DFT results

Compound & Case & Functional & Remark & C 1s BE (vs. E$_{vac}$ of the adsorbate-free surface, one-point calibration to experiment) [eV] \\
\hline
hydroxylated monoclinic HfO$_{2}$($\bar{1}$11) surface (2.3 terminal OH/nm², 2.3 bridging OH/nm²) & C atom (bonded to H, 2 C and Mg, and to Hf of the surface) of intact adsorbed MgCp2, coverage = 0.76/nm2 & r2SCAN ΔSCF on r2SCAN+rVV10 geometries & its lab check passed, but had no case like this; partly dissociated, with a bond stretched by over 18% & 288.47 \\
bare amorphous InGaZnO4 & C atom (in C5H5; bonded to H and 2 C, and to In of the surface) of reacted MgCp2 (split into C5H5Mg (on O and Zn) and C5H5 (on In)), coverage 0.86 per nm² & PBEsol ΔSCF on r2SCAN+rVV10 geometries & its lab check passed, but had no case like this; one small patch, and a learned potential made the glass; other products may be lower & 289.90 \\